{"compound": "cubic Mg2Si (110)/NaCl-type NaI (100) stack, fit 3", "method": "r2SCAN+rVV10", "work of separation per unit area [J/m²]": 0.265, "minimum distance across the interface d_min [Å]": 3.16, "interfacial dipole shift [eV]": 0.716}